Formula, Symmetry, Theory, Mean Bader basin volume (Ba) [Å³], Mean Bader basin volume (Ca) [Å³], Mean Bader basin volume (Si) [Å³], Mean Bader basin volume (O) [Å³]
ordered Ba₁.₅Ca₀.₅SiO₄, P3̄m1, r2SCAN, 23.6, 10.9, 2.8, 15.8